Calculated properties

Compound & Symmetry & Case & Functional & Remark & Result \\
\hline
ordered AlP$_{0.6}$Sb$_{0.4}$ & R3m & - & r²SCAN & - & formation energy -0.5 eV per atom \\
CsAcTeSe & R3m & -0.5% strain applied along the [11$\bar{2}$0] axis & GGA-PBEsol & - & lowest optical phonon at the zone centre (negative if imaginary) 46.91 cm⁻¹; mean electronic relative permittivity 5.553; long-wavelength refractive index (mean over directions) 2.357 \\
Hf$_{4}$ZnInN$_{2}$ & P$\bar{6}$m2 & - & SevenNet-0 (machine-learned potential) & - & elastic constant C44 47.56 GPa; Poisson's ratio (Hill average) 0.338; longitudinal speed of sound in a polycrystal 4.220 km/s; transverse speed of sound in a polycrystal 2.090 km/s; elastic Debye temperature 275.5 K \\
zircon-type DyVO$_{4}$ & - & - & SOGGA & - & magnetic moment 0.8 μB per atom \\
YCuSe$_{2}$ & P2/m & keeping the YCuS$_{2}$ lattice & GW (G0W0 from r2SCAN) & - & theoretical smallest direct gap 1.278 eV \\
Sc2YAl2N5 & R-3m & - & DFT-LDA & doubtful: it includes the strain energy of another functional's geometry & formation energy -1.9 eV per atom \\
ScCuCoGa & F-43m & - & LAK & doubtful: a missing or small moment may come from starting with too little spin, or none & formation energy -0.2 eV per atom \\
Zr3S3Se2Te & P3m1 & - & HSE06+D3(BJ) & - & bulk modulus 43 GPa \\
ordered Mg$_{0.5}$Zn$_{0.5}$O & P$\bar{6}$m2 & (10$\bar{1}$0) in-plane biaxial strain of +3% & DFT-LDA & - & energy relative to the unstrained cell 10.17 meV/atom; mean in-plane stress, positive in tension 5.029 GPa \\
TiWSi & I4mm & - & optB88-vdW & - & formation energy -0.3 eV per atom \\
CuC2N3 & Cmcm & -1% biaxial strain in the (010) plane & HSE06+D3 & - & longest distance from Cu to its first shell of neighbours 1.808 Å; strain normal to the (010) plane 2.294 % \\
ordered AlSb$_{0.6}$As$_{0.4}$ & Cm & (001) in-plane biaxial strain of +1.5% & MS2 & - & theoretical smallest direct gap 1.750 eV \\